First-principles data

r²SCAN gives GaAl6P7 (space group Cm) (-2% biaxial strain in the (010) plane) a lattice parameter along the a axis of 16.53 Å, a b-axis length of 3.924 Å, a unit cell dimension c of 9.291 Å, a calculated density of 2.665 g cm⁻³, an average nearest-neighbor distance ⟨dNN⟩ of 2.339 Å and a shortest center-to-vertex distance in the Ga coordination polyhedron of 2.338 Å.
GGA-PBE gives AgAu2Co (space group Pmm2, No. 25) a lattice parameter along the a axis of 2.783 Å, a b-axis length of 4.614 Å, a unit cell dimension c of 5.122 Å, a calculated density of 14.15 g cm⁻³, an average nearest-neighbor distance ⟨dNN⟩ of 2.783 Å and a shortest center-to-vertex distance in the Ag coordination polyhedron of 2.783 Å.